DFT results

| Crystal | System | Functional | Remark | Result |
|---|---|---|---|---|
| exchange reaction SnCl2(g) + Si2H6(g) → SnHCl(g) + SiH3SiH2Cl(g) | - | CCSD(T)//ωB97X-D3(BJ) | not checked against measurements | ΔH of reaction at 298 K 65.0 kJ/mol |
| the gas-phase reaction Al(CH3)3 + Si(O)(OSiH3)3 → Al(CH2)(CH3)2 + Si(OH)(OSiH3)3 | second reactant: a molecular model of a non-bridging oxygen, which is an Si-O radical; surface modeled: silica | CCSD(T)//ωB97X-D3(BJ) | not checked against measurements; the pair has a much lower bound form, so the molecule may stay on the site instead | ΔH of reaction at 298 K -107.6 kJ/mol |
| gas-phase protolysis CoCp(CO)2 + HI → CoI(CO)2 + CpH | - | PBE0-D3(BJ)//ωB97X-D3(BJ) | the same calculation in ωB97M-V missed its lab check on transition metals' reaction enthalpies | ΔH of reaction at 298 K 13.0 kJ/mol |
| gas-phase reaction Sn(NEtMe)2 → Sn(NHMe)(NEtMe) + C2H4 | - | ωB97M(2)//PBE0-D3(BJ) | not checked against measurements | enthalpy change of the reaction at 298 K 74.2 kJ/mol |
| gas-phase reaction SiH3CH2CHCH2 → SiH3CHCHCH2 + H | - | RPBE//PBE0-D3(BJ) | not checked against measurements | molar reaction enthalpy at 298 K 325.5 kJ/mol |
| gas-phase reaction Mg(iPr-amd)2 + NH3 → Mg(NH2)(iPr-amd) + HiPr-amd | iPr-amd: N,N'-diisopropylacetamidinato | ωB97M(2)//PBE0-D3(BJ) | not checked against measurements | enthalpy change of the reaction at 298 K 118.8 kJ/mol |
| homogeneous gas-phase protolytic reaction between WCl6 and N2H4 producing W(NH2NH)Cl5 and HCl | - | r2SCAN-D4//ωB97X-D3(BJ) | the same calculation in ωB97M-V missed its lab check on transition metals' reaction enthalpies | ΔH of reaction at 298 K -43.1 kJ/mol |
| gas-phase reaction WCp2H2 + NH3 → WCpH2(NH2) + CpH | - | ωB97M-V//PBE0-D3(BJ) | not checked against measurements | enthalpy change of the reaction at 298 K 200.4 kJ/mol; Gibbs free energy of reaction at 298 K and 1 bar 183 kJ/mol; Gibbs free energy of reaction at 500 K and 1 bar 171 kJ/mol; Gibbs free energy of reaction at 700 K and 1 bar 159 kJ/mol |